Compound; Space group; Functional; Heat of formation [eV/atom]
BInP2; P-4m2; DFT (LDA); 0.0